Formula	Symmetry	Functional	Total magnetic moment per atom [μB per atom]
Mn5O8	C2/m	PBE	0.08
Si$_{2}$O$_{3}$Br$_{2}$	#150	rev-vdW-DF2	0.00
Ca$_{2}$AuZnGe$_{2}$	#26	PBE	0.00
NiTiF6	R-3	r2SCAN+rVV10	0.00
SrBi2O6	P-31m	r2SCAN	0.00
LuIrH6	R-3m	PBE	0.00
UAuP	#194	PBE	0.00
CaFe$_{3}$O$_{4}$	#131	PBE	0.51
Li$_{2}$FeC	#191	r2SCAN	0.00
CuInGeS$_{4}$	#82	r2SCAN+rVV10	0.00
NaAlH4	I41/a	PBE	0.00
WReB$_{4}$	#25	r2SCAN	0.00